Calculated properties

the reaction Al(CH3CH(CH2)CH3)2(Cp)* → Al(CH3CH(CH2)CH3)(Cp)* + CH3CH(CH2)CH3* on Al/Rh-terminated RhAl(110) was studied in harmonic transition-state theory on r2SCAN+rVV10//rev-vdW-DF2 (remark: the same calculation in rev-vdW-DF2 missed its lab check on barriers; an adsorbate's ring lies on the surface, and has nearly left its metal), where its log10 of the forward rate constant in s⁻¹ (200 °C) equals 8.1, its log10 of the forward rate constant in s⁻¹ (300 °C) equals 8.8, its log10 of the forward rate constant in s⁻¹ (400 °C) equals 9.3 and its log10 of the backward rate constant in s⁻¹ (300 °C, per site at unit coverages) equals 6.3.
Within harmonic transition-state theory on r2SCAN+rVV10//rev-vdW-DF2, the reaction Ti(N(CH3)2)3(Cp)* → Ti(N(CH3)2)2(Cp)* + N(CH3)2* on Si-terminated C54-TiSi2(111) precovered with 7.7 CH3 per nm² (1.82 nm² cell) (remark: the same calculation in rev-vdW-DF2 missed its lab check on clean surfaces' barriers; the surface itself rearranges; an adsorbed state may be short-lived; the barrier may be too high, as the path starts above the reactants' lowest state; the layer rearranges into a higher form than its reference, and a lower one may exist; may be too fast, as any rise to the separated fragments isn't counted) is found to have a log10 of the forward rate constant in s⁻¹ (200 °C) of -10.6, a log10 of the forward rate constant in s⁻¹ (300 °C) of -6.7 and a log10 of the forward rate constant in s⁻¹ (400 °C) of -4.0.
the reaction Ir(cod)(Cp)* → Ir(cod)* + (Cp)* on Ir(211) precovered with 7.7 O per nm² (1.82 nm² cell, cod: 1,5-cyclooctadiene) was studied in harmonic transition-state theory on RPBE//rev-vdW-DF2 (remark: DFT didn't follow the whole path; may be too fast, as any rise to the separated fragments isn't counted), where its log10 of the forward rate constant in s⁻¹ (200 °C) equals 0.4, its log10 of the forward rate constant in s⁻¹ (300 °C) equals 2.5 and its log10 of the forward rate constant in s⁻¹ (400 °C) equals 4.0.
the reaction Ru(cyclo[C(CHCH3)CHCHCHCH])(EtCp)* → Ru(EtCp)* + cyclo[C(CHCH3)CHCHCHCH]* on Ru(0001) was studied in harmonic transition-state theory on r2SCAN+rVV10//rev-vdW-DF2 (remark: the same calculation in rev-vdW-DF2 missed its lab check on barriers; an adsorbate's ring lies on the surface, and has nearly left its metal), where its log10 of the forward rate constant in s⁻¹ (200 °C) equals 11.8, its log10 of the forward rate constant in s⁻¹ (300 °C) equals 12.1 and its log10 of the forward rate constant in s⁻¹ (400 °C) equals 12.3.
Within harmonic transition-state theory on optB88-vdW//rev-vdW-DF2, SiCH3(ads) + H(ads) → CH4(ads) + Si(ads) on Si-terminated Mo5Si3(110) (remark: the same calculation in rev-vdW-DF2 missed its lab check on barriers; a lower path, on which other bonds change too, may exist) is found to have a log10 of the forward rate constant in s⁻¹ (200 °C, per site at unit coverages) of -14.9, a log10 of the forward rate constant in s⁻¹ (300 °C, per site at unit coverages) of -9.9, a log10 of the forward rate constant in s⁻¹ (400 °C, per site at unit coverages) of -6.5 and a log10 of the backward rate constant in s⁻¹ (300 °C, per site at unit coverages) of -4.6.
Within harmonic transition-state theory on RPBE//rev-vdW-DF2, the reaction Al(C2H5)3* → Al(C2H5)2* + C2H5* on Al-terminated RuAl(100) precovered with 2.5 acac per nm² (1.61 nm² cell, acac: acetylacetonate) (remark: may be too fast, as any rise to the separated fragments isn't counted; the reactant is unbound in this method, so this means little) is found to have a log10 of the forward rate constant in s⁻¹ (200 °C) of 0.6, a log10 of the forward rate constant in s⁻¹ (300 °C) of 2.8 and a log10 of the forward rate constant in s⁻¹ (400 °C) of 4.3.
the reaction Al(CH3)2Cl* → Al(CH3)Cl* + CH3* on Al/Ni-terminated NiAl(110) precovered with 2.4 dmap per nm² (1.64 nm² cell, dmap: 1-dimethylamino-2-propoxide) was studied in harmonic transition-state theory on rev-vdW-DF2 (remark: this method missed its lab check on clean surfaces' barriers; the layer has a lower arrangement that the search missed; the barrier may be too high, as the path starts above the reactants' lowest state; the layer rearranges into a higher form than its reference, and a lower one may exist; may be too fast, as any rise to the separated fragments isn't counted), where its log10 of the forward rate constant in s⁻¹ (200 °C) equals 9.1, its log10 of the forward rate constant in s⁻¹ (300 °C) equals 9.7 and its log10 of the forward rate constant in s⁻¹ (400 °C) equals 10.1.
Within harmonic transition-state theory on rev-vdW-DF2, the reaction AlF* → Al* + F* on Al-terminated D023-ZrAl3(110) (remark: this method missed its lab check on barriers) is found to have a log10 of the forward rate constant in s⁻¹ (200 °C) of 9.7, a log10 of the forward rate constant in s⁻¹ (300 °C) of 10.1, a log10 of the forward rate constant in s⁻¹ (400 °C) of 10.5, a log10 of the backward rate constant in s⁻¹ (300 °C, per site at unit coverages) of 8.1 and a log10 of the reaction probability per collision from the gas (300 °C) of 0.0.
Within harmonic transition-state theory on r2SCAN+rVV10//rev-vdW-DF2, dissociation of adsorbed Ti(CH₃)Cl₃ into Ti(CH₂)Cl₃* and H* on Al-terminated Al₃Ti(110) bearing 5.7 C₂H₅ per nm² (1.4 nm² cell) (remark: the same calculation in rev-vdW-DF2 missed its lab check on clean surfaces' barriers; an adsorbed state may be short-lived; the layer rearranges into a higher form than its reference, and a lower one may exist; a lower path may have been missed; may be too fast, as any rise to the separated fragments isn't counted) is found to have a log10 of the forward rate constant in s⁻¹ (200 °C) of -6.9, a log10 of the forward rate constant in s⁻¹ (300 °C) of -3.6 and a log10 of the forward rate constant in s⁻¹ (400 °C) of -1.3.
the reaction Al(N(CH3)2)(iPr-amd)* → Al(N(CH3)2)* + iPr-amd* on Al/Cu-terminated θ-CuAl2(101) (iPr-amd: N,N'-diisopropylacetamidinate) was studied in harmonic transition-state theory on optB88-vdW//rev-vdW-DF2 (remark: the same calculation in rev-vdW-DF2 missed its lab check on barriers; the saddle has no imaginary mode on a rigid slab; the surface itself rearranges; the barrier may be too low, as DFT didn't follow the whole path; DFT didn't follow the whole path), where its log10 of the forward rate constant in s⁻¹ (200 °C) equals -3.4, its log10 of the forward rate constant in s⁻¹ (300 °C) equals -0.7, its log10 of the forward rate constant in s⁻¹ (400 °C) equals 1.2 and its log10 of the backward rate constant in s⁻¹ (300 °C, per site at unit coverages) equals 5.1.
the reaction RhCl(CO)2* → RhCl(CO)* + CO* on Rh(211) precovered with 11.2 H per nm² (1.07 nm² cell) was studied in harmonic transition-state theory on optB88-vdW//rev-vdW-DF2 (remark: the same calculation in rev-vdW-DF2 missed its lab check on clean surfaces' barriers; the barrier may be too high, as the path starts above the reactants' lowest state; may be too fast, as any rise to the separated fragments isn't counted), where its log10 of the forward rate constant in s⁻¹ (200 °C) equals 8.6, its log10 of the forward rate constant in s⁻¹ (300 °C) equals 9.3 and its log10 of the forward rate constant in s⁻¹ (400 °C) equals 9.8.
Within harmonic transition-state theory on optB88-vdW//rev-vdW-DF2, dissociation of adsorbed Ni(CH₂CHCH₂)₂ into Ni(CH₂CHCH₂)(CH₂CHCH)* and H* on Si-terminated NiSi₂(111) bearing 5.2 CH₃ per nm² (1.15 nm² cell) (remark: the same calculation in rev-vdW-DF2 missed its lab check on clean surfaces' barriers; may be too fast, as any rise to the separated fragments isn't counted) is found to have a log10 of the forward rate constant in s⁻¹ (200 °C) of -1.7, a log10 of the forward rate constant in s⁻¹ (300 °C) of 0.8, a log10 of the forward rate constant in s⁻¹ (400 °C) of 2.6 and a log10 of the reaction probability per collision from the gas (300 °C, if the layer doesn't block it) of -3.7.
Within harmonic transition-state theory on r2SCAN+rVV10//rev-vdW-DF2, the MoOCl₄* → MoOCl₃* + Cl* step on Si-terminated t-MoSi₂(112) at a N(CH₃)₂ precoverage of 3.2 nm⁻² (1.24 nm² cell) (remark: the same calculation in rev-vdW-DF2 missed its lab check on clean surfaces' barriers; the barrier may be too high, as the path starts above the reactants' lowest state; the surface itself rearranges; may be too fast, as any rise to the separated fragments isn't counted) is found to have a log10 of the forward rate constant in s⁻¹ (200 °C) of 7.1, a log10 of the forward rate constant in s⁻¹ (300 °C) of 7.9, a log10 of the forward rate constant in s⁻¹ (400 °C) of 8.4 and a log10 of the reaction probability per collision from the gas (300 °C, if the layer doesn't block it) of 0.0.
the surface reaction Ta(CH₃O)₅(NH₃)* → Ta(CH₃O)₄(NH₃)* + CH₃O* on the N termination of ε-phase TaN(10-11) was studied in harmonic transition-state theory on RPBE//rev-vdW-DF2 (remark: the barrier may be too low, as DFT didn't follow the whole path), where its log10 of the forward rate constant in s⁻¹ (200 °C) equals 13.0, its log10 of the forward rate constant in s⁻¹ (300 °C) equals 13.1, its log10 of the forward rate constant in s⁻¹ (400 °C) equals 13.1 and its log10 of the backward rate constant in s⁻¹ (300 °C, per site at unit coverages) equals -0.2.
the elementary step SiH₂Cl₂* → SiHCl₂* + H* on the F-precovered (10.1 per nm²) Si-terminated RhSi(011) surface of MnP type, axes b < a < c (1.58 nm² cell) was studied in harmonic transition-state theory on optB88-vdW//rev-vdW-DF2 (remark: the same calculation in rev-vdW-DF2 missed its lab check on clean surfaces' barriers; the surface itself rearranges; the layer rearranges into a lower form than its reference; the layer has a lower arrangement that the search missed; counts from the reactant's rearranged layer; may include a further rebuilding of the surface), where its log10 of the forward rate constant in s⁻¹ (200 °C) equals 10.4, its log10 of the forward rate constant in s⁻¹ (300 °C) equals 10.7 and its log10 of the forward rate constant in s⁻¹ (400 °C) equals 10.8.
Within harmonic transition-state theory on RPBE//rev-vdW-DF2, the SiHCl₃* → SiHCl₂* + Cl* step on CoSi₂(111) with Si termination and 9.0 Cl per nm² preadsorbed (1.12 nm² cell) (remark: the surface itself rearranges; the barrier may be too high, as the path starts above the reactants' lowest state; the saddle has no imaginary mode on a rigid slab; may include a further rebuilding of the surface; the saddle is mainly another motion than the bond's breaking; the reactant is unbound in this method, so this means little) is found to have a log10 of the forward rate constant in s⁻¹ (200 °C) of -43.0, a log10 of the forward rate constant in s⁻¹ (300 °C) of -33.4 and a log10 of the forward rate constant in s⁻¹ (400 °C) of -26.6.